Simulation summary

At the transition-state theory on r2SCAN+rVV10 level, the reaction [C7H7N]H* + Hf(NMe2)4 → [C7H7N]Hf(NMe2)3* + HNMe2 (Hf(NMe2)4 = tetrakis(dimethylamido)hafnium) at a full inhibitor layer of p-toluidine (bound by toluidine + OH* → C7H8N* + H2O; 4.2 per nm²), less one molecule per cell, on amorphous HfO2 surface bearing 6.7 OH groups per nm² (1.19 nm² periodic slab, gas held at 10 Pa) (remark: not checked against measurements; an unconfirmed saddle; one patch of a glass that a learned potential made; other bonds change too; with estimated vibrations) shows a log10 of the net rate per site in s⁻¹, ignoring competing reactions (150 °C) of -19.6, a log10 of the net rate per site in s⁻¹, ignoring competing reactions (250 °C) of -17.0 and a log10 of the net rate per site in s⁻¹, ignoring competing reactions (350 °C) of -15.3.

According to transition-state theory on optB88-vdW//r2SCAN+rVV10, the reaction Ru(EtCp)2 → C14H17Ru* + H* (by C-H scission, on the surface's metal atoms; Ru(EtCp)2 = bis(ethylcyclopentadienyl)ruthenium) at a full inhibitor layer of octylphosphonic acid (bound by OctPO3H2 → PC8H18O3* + ½ H2; 5.0 per nm²) on clean TiN (100) facet (1.78 nm² periodic slab, gas held at 10 Pa) (remark: not checked against measurements; from a constrained structure, not a true saddle; its electronic state is in doubt; with estimated vibrations) has a Arrhenius activation energy of the reaction from the adsorbed state (250 °C) of 3.26 eV and a log10 of the rate constant of the reaction from the adsorbed state in s⁻¹ (250 °C) of -17.9.